First-principles data

MACE-MPA-0 (machine-learned potential) run on CSi3 (P3m1), neutral Si-site vacancy (V_Si) (site 5 of 6), -0.5% biaxial (0001) strain, 32-atom supercell, Si-rich conditions finished: defect formation energy = 0.1 eV
rSCAN run on Al3BAs4 (R3m), neutral As-site vacancy (V_As) (site 4 of 4), 32-atom cell, chemical potentials of the pure elements (remark: doubtful: it includes the strain energy of another functional's geometry) finished: defect formation energy = 4.2 eV
HSE06 run on HfGeTi2O8 (P3), N substitutional on O (N_O) (next to 1 Hf and 1 Ti), 4.17% N-doped finished: theoretical energy gap between occupied and unoccupied states = 2.277 eV, total spin magnetic moment of the cell = 1 μB, largest local magnetic moment (spin contribution) = 0.567 μB
WC run on alpha-PtO2 (P-3m1), sheet, 5 layers finished: valence band maximum below the vacuum level = 7.1 eV
PBEsol+D3(BJ) run on BaAl4 (100) surface (I4/mmm), 6.8-Å-thick slab (remark: doubtful: it includes the strain energy of another functional's geometry) finished: specific surface energy = 1.2 J/m^2
MACE-MPA-0+D3(BJ) (machine-learned potential) run on Na2Sb2Te3Se (Pm) finished: atomic volume = 29 Å³/atom
r2SCAN run on LaIrNiAs2 (P4/nmm), (100) surface, 4.4 Å film (remark: doubtful: it includes the strain energy of another functional's geometry) finished: specific surface energy = 1.0 J/m^2
r2SCAN+rVV10 run on WMoN2 (11-20) surface (P-6m2), 7.1-Å-thick slab (remark: doubtful: it includes the strain energy of another functional's geometry) finished: specific surface energy = 2.4 J/m^2
PBE run on cobalt metal, slab cut parallel to the (111) plane, ~8 Å thick, outermost Co replaced by Ag (remark: doubtful) finished: E_vac − EF = 4.8 eV
LDA run on tantalum(IV) carbide, slab cut parallel to the (11-20) plane, thickness: approx. 11 Å finished: E_vac − EF = 4.4 eV
PBE+D3(BJ) run on TaMoS2Se2 (Cm), 2D slab, 1 monolayer finished: electronic density of states near the Fermi level (within about 0.2 eV) = 0.538 states/eV per atom
LDA run on Td-tungsten(IV) telluride finished: electronic density of states near the Fermi level (within about 0.4 eV) = 0.301 states/eV per atom